DFT results

L11 NiCu, (11-20) slab, 4.9 Å film; DFT (LDA); vacuum work function: 4.91 eV
monoclinic Se2 Sn1 Te2 Zr1 [No. 6], freestanding sheet, 2 layers; DFT-PBEsol (remark: doubtful); vacuum work function: 5.45 eV
FeB-type zirconium monosilicide, (001) slab, 7.9 Å film; r2SCAN+rVV10; vacuum work function: 4.00 eV
Fe3Pd [Cmmm], (010) surface, 8.4 Å film; DFT-PBE; vacuum work function: 4.66 eV